{"compound": "orthorhombic SrZn2AlSi", "space_group": "#44", "method": "HSEsol", "minimum optical phonon frequency ω_min at the Γ point (imaginary modes negative) [cm-1]": 109.0}
{"compound": "monoclinic Ag2HgPbSTe3", "space_group": "#8", "method": "DFT (r2SCAN)", "minimum optical phonon frequency ω_min at the Γ point (imaginary modes negative) [cm-1]": 22.49}
{"compound": "trigonal RaSr2Se3", "space_group": "#164", "method": "DFT (r2SCAN)", "minimum optical phonon frequency ω_min at the Γ point (imaginary modes negative) [cm-1]": 58.21, "average ε∞": 4.712, "long-wavelength index of refraction (isotropic average)": 2.171, "extraordinary minus ordinary refractive index": 0.013}
{"compound": "Ti2GeO", "space_group": "R3m", "method": "MACE-MPA-0 (machine-learned potential)", "remark": "doubtful: it relaxed to a cell whose proportions differ from the given one's by over 8%", "minimum optical phonon frequency ω_min at the Γ point (imaginary modes negative) [cm-1]": 116.7}
{"compound": "Zr2Mg", "space_group": "I4/mmm", "method": "hybrid DFT (HSE06)", "minimum optical phonon frequency ω_min at the Γ point (imaginary modes negative) [cm-1]": 145.9}
{"compound": "TiNb3S8", "space_group": "C2/m", "method": "rVV10", "minimum optical phonon frequency ω_min at the Γ point (imaginary modes negative) [cm-1]": 98.95}
{"compound": "cubic CuZn3Te4", "space_group": "#215", "system": "under biaxial strain of +2% in the (110) plane, other dimensions fixed", "method": "DFT (PBEsol)", "minimum optical phonon frequency ω_min at the Γ point (imaginary modes negative) [cm-1]": 57.75}
{"compound": "CsErS2", "space_group": "R-3m", "system": "-1.2% biaxial strain in the (0001) plane", "method": "DFT (PBEsol)", "minimum optical phonon frequency ω_min at the Γ point (imaginary modes negative) [cm-1]": 57.04}
{"compound": "rhombohedral ZrTe2", "space_group": "#166", "method": "DFT (LDA)", "minimum optical phonon frequency ω_min at the Γ point (imaginary modes negative) [cm-1]": 98.08}
{"compound": "monoclinic Cs2Ag2ThS4", "space_group": "#12", "method": "DFT (r2SCAN)", "minimum optical phonon frequency ω_min at the Γ point (imaginary modes negative) [cm-1]": 42.97, "average ε∞": 4.979, "long-wavelength index of refraction (isotropic average)": 2.231}
{"compound": "cubic SnHg3S4", "space_group": "#215", "method": "PET-MAD-S 1.6 (machine-learned potential)", "minimum optical phonon frequency ω_min at the Γ point (imaginary modes negative) [cm-1]": 24.34}
{"compound": "tetragonal Zr2VRh", "space_group": "#123", "method": "PET-OMat-S (machine-learned potential)", "minimum optical phonon frequency ω_min at the Γ point (imaginary modes negative) [cm-1]": 97.73}
{"compound": "Fe3GaAl2", "space_group": "P4/mmm", "system": "-3.6% biaxial strain in the (001) plane", "method": "PET-OMat-S (machine-learned potential)", "minimum optical phonon frequency ω_min at the Γ point (imaginary modes negative) [cm-1]": 128.2}
{"compound": "orthorhombic Al5Sb3Se3", "space_group": "#25", "method": "DFT (PBEsol)", "minimum optical phonon frequency ω_min at the Γ point (imaginary modes negative) [cm-1]": 40.47}
{"compound": "MgHgZn2S4", "space_group": "R3m", "method": "hybrid DFT (HSE06)", "minimum optical phonon frequency ω_min at the Γ point (imaginary modes negative) [cm-1]": 34.27}
{"compound": "rhombohedral Ba2GaAl", "space_group": "#160", "system": "ε_biax = +3% in the (0001) plane", "method": "DFT (PBEsol)", "minimum optical phonon frequency ω_min at the Γ point (imaginary modes negative) [cm-1]": 48.18}
{"compound": "tetragonal CdIn2SiAs4", "space_group": "#121", "method": "DFT (r2SCAN)", "minimum optical phonon frequency ω_min at the Γ point (imaginary modes negative) [cm-1]": 51.80, "isotropic average of the lattice thermal conductivity tensor at 300 K [W/mK]": 9.340, "in-plane (⊥ c) lattice thermal conductivity at 300 K [W/mK]": 9.570, "c-axis lattice thermal conductivity at 300 K [W/mK]": 8.881, "directionally averaged lattice thermal conductivity at 300 K without isotope scattering [W/mK]": 9.445}
{"compound": "monoclinic YScO4", "space_group": "#8", "system": "at 9 GPa", "method": "DFT (r2SCAN)", "minimum optical phonon frequency ω_min at the Γ point (imaginary modes negative) [cm-1]": 172.2}
{"compound": "tetragonal MnCo2FeN", "space_group": "#123", "method": "DFT (r2SCAN)", "minimum optical phonon frequency ω_min at the Γ point (imaginary modes negative) [cm-1]": 92.59}
{"compound": "Y6In3PN2", "space_group": "C2/m", "method": "DFT (PBEsol)", "minimum optical phonon frequency ω_min at the Γ point (imaginary modes negative) [cm-1]": 54.76}
{"compound": "cubic Li3In", "space_group": "#225", "system": "at 3 GPa", "method": "HSEsol", "minimum optical phonon frequency ω_min at the Γ point (imaginary modes negative) [cm-1]": 235.2}
{"compound": "antifluorite Be2Si", "method": "HISS", "minimum optical phonon frequency ω_min at the Γ point (imaginary modes negative) [cm-1]": 383.3}
{"compound": "orthorhombic KLaSn2O6", "space_group": "#44", "method": "DFT (LDA)", "minimum optical phonon frequency ω_min at the Γ point (imaginary modes negative) [cm-1]": -91.07}
{"compound": "InGa3As2Sb2", "space_group": "R3m", "method": "PET-OMat-S (machine-learned potential)", "minimum optical phonon frequency ω_min at the Γ point (imaginary modes negative) [cm-1]": 22.56}
{"compound": "orthorhombic Rb2V2Br5Cl", "space_group": "#38", "method": "DFT (PBEsol)", "remark": "not the ground state", "minimum optical phonon frequency ω_min at the Γ point (imaginary modes negative) [cm-1]": 18.17}
{"compound": "Ag2CdSnSe4", "space_group": "I-42m", "method": "DFT (PBEsol)", "minimum optical phonon frequency ω_min at the Γ point (imaginary modes negative) [cm-1]": 27.69}
{"compound": "trigonal CdHgZn6Te8", "space_group": "#156", "method": "Stillinger-Weber (force field)", "minimum optical phonon frequency ω_min at the Γ point (imaginary modes negative) [cm-1]": 18.37}
{"compound": "tetragonal Ir4PdAuZn6", "space_group": "#139", "method": "DFT (r2SCAN)", "minimum optical phonon frequency ω_min at the Γ point (imaginary modes negative) [cm-1]": 70.14}
{"compound": "rhombohedral TaSe2", "space_group": "#166", "method": "optB88-vdW", "minimum optical phonon frequency ω_min at the Γ point (imaginary modes negative) [cm-1]": 142.5}
{"compound": "CsRb2MgBr5", "space_group": "Immm", "system": "+1.5% biaxial strain in the (100) plane", "method": "DFT (r2SCAN)", "minimum optical phonon frequency ω_min at the Γ point (imaginary modes negative) [cm-1]": 37.55, "average ε∞": 2.623, "long-wavelength index of refraction (isotropic average)": 1.620}
{"compound": "As4S3O", "space_group": "P1", "system": "-3% biaxial strain in the (001) plane", "method": "rVV10", "minimum optical phonon frequency ω_min at the Γ point (imaginary modes negative) [cm-1]": 42.58}
{"compound": "orthorhombic Na3AlP2", "space_group": "#72", "method": "PET-OMAD-S (machine-learned potential)", "minimum optical phonon frequency ω_min at the Γ point (imaginary modes negative) [cm-1]": 57.13}